First-principles data

| Crystal | Symmetry | System | Method | Substitution energy [eV] |
|---|---|---|---|---|
| pyrite-type AuSb$_2$ | - | lead-for-antimony substitution, 1 out of 16 | r2SCAN meta-GGA | 0.01 |
| Cu$_2$GaAlS$_4$ | I-4, no. 82 | mercury-for-aluminum substitution, 1 out of 4 | GGA-PBE | 2.88 |